Computed values

## TaNbCo2Si2 (space group No. 115), ε_biax = -1.5% in the (001) plane
r2SCAN results
volume: 14 Å³ per atom

## Y2LuAlO (space group No. 123), external pressure of 15 GPa
HSE06 results
volume: 18 Å³ per atom

## V3HfCN3 (space group No. 107)
r2SCAN+D3(BJ) results
volume: 9 Å³ per atom

## Sr2CuO2Se (space group No. 123)
r2SCAN+rVV10 results
volume: 17 Å³ per atom

## ZnHfO3 (space group R-3)
LAK results
volume: 12 Å³ per atom

## Cd2InBiO6 (space group No. 146)
PBE0+SOC results
volume: 13 Å³ per atom

## Li4OBr2 (space group No. 139)
PET-MAD-S 1.6 (machine-learned potential) results
volume: 15 Å³ per atom

## Ca3W2N6 (space group No. 139)
HSE06 results
volume: 13 Å³ per atom